Compound & Case & Method & Aluminum-27 nuclear quadrupole coupling eQV_zz/h [MHz] & Spin density integrated over the atom's Voronoi cell [electrons] \\
\hline
wurtzite AlN & point defect Zr$_\text{Al}$, charge 0, spin 1/2, about Cs symmetry, nucleus: Al with 4 N at 1.87 to 1.92 Å, 2.95 Å from the atom with the most spin, mean of 2 alike & r2SCAN on HSE06 geometries & -3.96 & 0.018 \\